We ran HSE06 on r²SCAN geometries on an O vacancy holding one H (charge 0; as H on metal; the missing O was bonded to 1 In, 1 Ga and 1 Zn; nearest metals Zn at 1.9 Å, In at 2.3 Å, Ga at 3.2 Å, In at 3.7 Å and In at 3.8 Å) in low-density amorphous InGaZnO4 (5.24 g/cm³) (remark: not checked against measurements; a learned potential made the glass; it may ionize in a larger cell; this form is never the stable one in HSE06) and found that its standard deviation of the whole ESR pattern from In, Ga and H hyperfine splittings is 379.9 mT, its standard deviation of the whole ESR pattern from In, Ga and H hyperfine splittings (without the nucleus that adds most) is 114.4 mT and its participation ratio of the spin (as a share of a cell of about 170 atoms) is 0.082.